First-principles data

Calculations on K2PbCl4F2 (C2/m, no. 12) with r²SCAN+rVV10 yield a formation energy of -1.93 eV per atom.
Calculations on LiSiBS4 (I-4) with r²SCAN yield a formation energy of -0.84 eV per atom.
Calculations on MgPd6Cu2 (P-3m1) with r²SCAN yield a formation energy of -0.22 eV per atom.
With r²SCAN, we obtain for Y4PdAg3 (Pmm2, no. 25) a formation energy of -0.46 eV per atom.
Calculations on Tl2TcCl6 (Fm-3m, no. 225) with r²SCAN+rVV10 yield a formation energy of -1.24 eV per atom.
Calculations on Tl3Ce2USe6 (C2/m, no. 12) with r²SCAN+rVV10 yield a formation energy of -1.45 eV per atom.
Calculations on NbFe4In (F-43m, no. 216) with r²SCAN yield a formation energy of -0.02 eV per atom.
With r²SCAN, we obtain for Ba2CaB2S6 (C2/m, no. 12) a formation energy of -1.62 eV per atom.